Simulation summary

At the DFT-r2SCAN level, IrNi$_{8}$Ta$_{2}$ (#12) (+0.75% biaxial strain in the (001) plane) shows a distance from nickel to the furthest atom in its first coordination sphere of 2.679 angstrom and a strain perpendicular to the (001) plane of -0.749 %.